First-principles data

r2SCAN gives tetragonal O2 Pb1 in I41/amd a density of 8.219 g/cm^3, an avg. NN distance rNN of 2.177 Å, a lattice parameter a of 4.236 Å, a lattice constant c of 10.77 Å and an average Pb-site bond length (6 nearest neighbors) of 2.179 Å. Measurements on O2 Pb1 (plattnerite, P42/mnm) find a density of 9.64 g/cm³.

HSE06 predicts that trigonal Cs3Bi2Br9 has a lattice parameter a of 8.147 Å, a lattice constant c of 10.02 Å, a density of 4.427 g/cm^3, an avg. NN distance rNN of 3.066 Å, a minimum distance from Br to its nearest neighbors of 2.729 Å and a longest center-to-vertex distance in the Br coordination polyhedron of 3.002 Å. Measurements on it find a = 7.972, c = 9.867 Å (X-ray diffraction) and a density of 4.65 g/cm³.

PBE0 predicts that MgVI4 in R-3m (+3.6% uniaxial strain along [11-20]) has a magnetic moment of 0.50 μ_B/atom.

r2SCAN+D3(BJ) predicts that orthorhombic S1 Se1 Sr1 in Cmcm has a formation energy per atom of -1.56 eV atom⁻¹.